formula & symmetry & functional & remark & result \\
\hline
W$_{3}$MoTe$_{2}$Se$_{4}$S$_{2}$ & P3m1, no. 156 & r²SCAN+rVV10 & - & states at Fermi level with spin-orbit coupling 0.08 per eV per atom \\
Hf2MnFe3 & R-3m & DFT-r2SCAN & - & volume 15 Å³ per atom \\
CuPdCl4 & P-1 & DFT-HSE06 & - & sizes of the largest moments within atomic spheres (Cu) 0.66 μB \\
RbK2GdNb2O8 & P-3m1 & DFT-r2SCAN & - & field gradient Vzz (Nb) -5.96 ×10²¹ V/m²; field gradient's asymmetry (Nb) 0.00; quadrupole coupling size (Nb) 46.1 MHz; highest NQR line (Nb) 7.68 MHz \\
RhPdSn$_{6}$ & C2/m, no. 12 & DFT-r2SCAN & - & reflectance (450 nm) 63 %; reflectance (550 nm) 67 %; reflectance (633 nm) 68 %; reflectance (650 nm) 68 % \\
Ca2YAgS4 & P2/m & DFT-r2SCAN & - & field gradient Vzz (Ag) 2.61 ×10²¹ V/m²; field gradient's asymmetry (Ag) 0.16; field gradient Vzz (Y) -3.53 ×10²¹ V/m²; field gradient's asymmetry (Y) 0.33 \\
Sc$_{2}$CAs & P6$_{3}$/mmc, no. 194 & DFT-r2SCAN & - & states at the Fermi level per eV per atom of its element (Sc 3d) 0.17; states at the Fermi level per eV per atom of its element (C 2p) 0.040; states at the Fermi level per eV per atom of its element (As 4s) 0.007; states at the Fermi level per eV per atom of its element (As 4p) 0.56 \\
MgRuBi & I4/mmm & DFT-r2SCAN & - & interband ε2 (0.5 eV) 7.1; interband ε2 (0.75 eV) 6.2; interband ε2 (1 eV) 11; interband ε2 (1.25 eV) 17; interband ε2 (1.5 eV) 16; interband ε2 (2 eV) 24 \\
K9Fe2S7 & P213 & r²SCAN+rVV10 & - & energy above hull 0.0 meV/atom; cohesive energy 3.43 eV/atom; density 2.31 g/cm³ \\
NiAu5 & Cmmm & DFT-r2SCAN & - & resistivity times mean free path along worst axis 14.6 ×10⁻¹⁶ Ω m² \\
Ca$_{2}$ZnWN$_{4}$ & Pmn2$_{1}$, no. 31 & DFT-r2SCAN & elastically unstable & elastic constant (C11) 164 GPa; elastic constant (C12) 73.5 GPa; elastic constant (C13) 72.9 GPa; elastic constant (C22) 171 GPa; elastic constant (C23) 99.8 GPa; elastic constant (C33) 135 GPa \\
NiRhAl$_{2}$ & P4/mmm, no. 123 & DFT-r2SCAN & - & reflectance (450 nm) 39 %; reflectance (550 nm) 45 %; reflectance (633 nm) 48 %; reflectance (650 nm) 50 % \\